CCr2Si2Y (space group P4/mmm, #123) by r²SCAN + spin-orbit coupling → magnetic anisotropy constant 0.31 MJ/m³, magnetic anisotropy energy 0.081 meV per magnetic atom